First-principles data

Crystal	Symmetry	System	Functional	Remark	Result
NiIn2(010) surface	Fddd, #70	9.4 Å film	DFT-LDA	-	D(E) averaged from about 0.2 eV below to about 0.2 eV above EF 0.490 states/eV per atom
HoAgTe2	P-421m	-	GGA-PBEsol	-	D(E) averaged from about 0.2 eV below to about 0.2 eV above EF 1.237 states/eV per atom; spin polarisation in the vicinity of the Fermi level -84.43 %; highest spin moment of any atom 3.668 μ_B
Zn4Al3(0001) surface	P6_3/m, #176	6.9 Å film	r²SCAN	-	D(E) averaged from about 0.2 eV below to about 0.2 eV above EF 0.453 states/eV per atom
Cu7Al(11-20) surface	R-3m, #166	5.2 Å film	HSE	-	D(E) averaged from about 0.2 eV below to about 0.2 eV above EF 0.264 states/eV per atom
CaZn2GaSi	-	(100) film, about 8 Å thick (on the ordered crystal's own axes), with Ba for the outermost Ca	r²SCAN	-	D(E) averaged from about 0.2 eV below to about 0.2 eV above EF 0.295 states/eV per atom
AuInBi(11-20) surface	P6_3mc, #186	6.7 Å film	GGA-PBEsol	doubtful	D(E) averaged from about 0.2 eV below to about 0.2 eV above EF 0.536 states/eV per atom
Pd3Ni(100) surface	I4/mmm, #139	3.8 Å film	GGA-PBEsol	-	D(E) averaged from about 0.2 eV below to about 0.2 eV above EF 1.705 states/eV per atom; spin polarisation in the vicinity of the Fermi level -61.33 %; highest spin moment of any atom 1.028 μ_B
Y4Ag2ZnAl(10-10) surface	R-3m, #166	5.8 Å film	r2SCAN+SOC	-	D(E) averaged from about 0.2 eV below to about 0.2 eV above EF 0.753 states/eV per atom
VGaO3(010) surface	Cmcm, #63	12.1 Å film	BEEF-vdW	not the ground state	D(E) averaged from about 0.2 eV below to about 0.2 eV above EF 0.456 states/eV per atom; spin polarisation in the vicinity of the Fermi level 100 %; highest spin moment of any atom 1.898 μ_B
TiTaNb2C3(11-20) surface	R3m, #160	4.7 Å film	HSE	-	D(E) averaged from about 0.2 eV below to about 0.2 eV above EF 0.448 states/eV per atom
Ca3Y(101) surface	P4/nmm, #129	11.1 Å film	GGA-PBEsol	-	D(E) averaged from about 0.2 eV below to about 0.2 eV above EF 1.435 states/eV per atom
ScHfIrCu(110) surface	F-43m, #216	6.8 Å film	GGA-PBEsol	-	D(E) averaged from about 0.2 eV below to about 0.2 eV above EF 0.641 states/eV per atom
Ti4InGa	C2/m, #12	-	r2SCAN+SOC	-	D(E) averaged from about 0.2 eV below to about 0.2 eV above EF 0.736 states/eV per atom
SrMgGe3	Cmcm, #63	-	r2SCAN+rVV10	-	D(E) averaged from about 0.2 eV below to about 0.2 eV above EF 0.293 states/eV per atom
TaFeTe2	P3m1	sheet, 2 layers	TASK	-	D(E) averaged from about 0.2 eV below to about 0.2 eV above EF 0.255 states/eV per atom; spin polarisation in the vicinity of the Fermi level -99.80 %; highest spin moment of any atom 2.015 μ_B
YRhAu2	I-4m2	(100) surface, 12.5 Å film	GGA-PBEsol	-	D(E) averaged from about 0.2 eV below to about 0.2 eV above EF 0.435 states/eV per atom
Ti2ZnGe3(110) surface	Amm2, #38	7.7 Å film	HSE	-	D(E) averaged from about 0.2 eV below to about 0.2 eV above EF 0.317 states/eV per atom
YCo2Si2	I4/mmm	(100) surface, 7.7 Å film	vdW-DF3-opt2	-	D(E) averaged from about 0.2 eV below to about 0.2 eV above EF 0.818 states/eV per atom
Zr2FeSi2	P4/mbm, #127	-	GGA-PBEsol	-	D(E) averaged from about 0.2 eV below to about 0.2 eV above EF 0.574 states/eV per atom
HfZrCSb(11-20) surface	P-3m1, #164	8.5 Å film	BEEF-vdW	-	D(E) averaged from about 0.2 eV below to about 0.2 eV above EF 0.439 states/eV per atom
Y3Fe4Ga4	I-43m	(001) surface, 7.3 Å film	HSE12	-	D(E) averaged from about 0.2 eV below to about 0.2 eV above EF 0.358 states/eV per atom; spin polarisation in the vicinity of the Fermi level 44.91 %; highest spin moment of any atom 3.014 μ_B
MgRhSb(110) surface	F-43m, #216	10.9 Å film	HISS	-	D(E) averaged from about 0.2 eV below to about 0.2 eV above EF 0.541 states/eV per atom
Zr2CS MAX phase(11-20) surface	-	8.5 Å film	r²SCAN	-	D(E) averaged from about 0.2 eV below to about 0.2 eV above EF 0.481 states/eV per atom
ScPtSn	-	(110) thin film, about 9 Å thick, with Au for the outermost Pt	rMS-RPBEl	-	D(E) averaged from about 0.2 eV below to about 0.2 eV above EF 0.855 states/eV per atom
BaPd2Ga	P6_3/mmc, #194	-	GGA-PBEsol	-	D(E) averaged from about 0.2 eV below to about 0.2 eV above EF 0.485 states/eV per atom; isotropic shear modulus μ (Hill approximation) 20.76 GPa; E_Hill 55.82 GPa; elastic modulus C11 112.5 GPa; elastic modulus C12 59.17 GPa; elastic modulus C13 32.33 GPa
Co4Pt2Cu	R-3m, #166	-	r²SCAN	-	D(E) averaged from about 0.2 eV below to about 0.2 eV above EF 0.786 states/eV per atom; spin polarisation in the vicinity of the Fermi level -64.28 %; highest spin moment of any atom 1.995 μ_B
TiTaMo2	P4mm, #99	-	HSE	-	D(E) averaged from about 0.2 eV below to about 0.2 eV above EF 0.814 states/eV per atom; mean carrier speed at the Fermi energy 5.212 10⁵ m/s
Ca2Pd4InSn	P-3m1	(10-10) surface, 7.9 Å film	r2SCAN+SOC	doubtful	D(E) averaged from about 0.2 eV below to about 0.2 eV above EF 0.468 states/eV per atom
ScNiSi3	Cmmm	-	r²SCAN	-	D(E) averaged from about 0.2 eV below to about 0.2 eV above EF 0.247 states/eV per atom
Cu2Sb2S5	C2/m, #12	-	mBEEF	-	D(E) averaged from about 0.2 eV below to about 0.2 eV above EF 0.568 states/eV per atom
ScRhCuAl	F-43m, #216	-	HISS	-	D(E) averaged from about 0.2 eV below to about 0.2 eV above EF 0.413 states/eV per atom; mean carrier speed at the Fermi energy 7.088 10⁵ m/s
NiAgIn2(010) surface	Imm2, #44	10.8 Å film	r2SCAN+rVV10	-	D(E) averaged from about 0.2 eV below to about 0.2 eV above EF 0.422 states/eV per atom